Within PBE, a 2D slab of Mo2SSe3 (uniaxial Δa/a_0 = +4%, with a the shortest lattice vector) is found to have a lateral strain ε_lat (in-plane) of -1.008 %.

Within PBE, a 2D slab of tungsten disulfide (uniaxial Δa/a_0 = +3%, with a the shortest lattice vector) is found to have a lateral strain ε_lat (in-plane) of -0.406 %.

Within PBE, a 2D slab of MoWSe3Te (uniaxially strained in-plane by +1.5%, normal to a shortest lattice vector) is found to have a lateral strain ε_lat (in-plane) of -0.283 %.

Within PBEsol, a 2D slab of W3S4Se2 (uniaxial Δa/a_0 = -3%, with a the shortest lattice vector) is found to have a lateral strain ε_lat (in-plane) of 0.553 %.